DFT results

| formula | space group | functional | energy of formation [eV per atom] |
|---|---|---|---|
| Sc3Pd2Ga | P4/mmm, tetragonal | DFT-r2SCAN | -0.8 |